Calculated properties

compound & symmetry & system & functional & remark & result \\
\hline
Tl$_3$AsSe$_2$S & Cm & +0.8% uniaxial strain parallel to [001] & PBEsol & - & hole effective mass (harmonic mean over directions) 0.447 m0 \\
ordered SrHf$_{0.5}$Ti$_{0.5}$O$_3$ & P4/mmm & +1% uniaxial strain parallel to [100] & PBEsol & doubtful & hole effective mass (harmonic mean over directions) 1.222 m0 \\
GeBi$_3$SbTe$_7$ & P3m1 & - & LDA (VWN) & - & hole effective mass (harmonic mean over directions) 0.080 m0 \\
Cu2InScO4 & P-31m & -1.5% uniaxial strain along [0001] & PBE & - & hole effective mass (harmonic mean over directions) 2.365 m0; total energy per atom referenced to zero strain 2.401 meV/atom; uniaxial stress σ (positive in tension) -3.678 GPa \\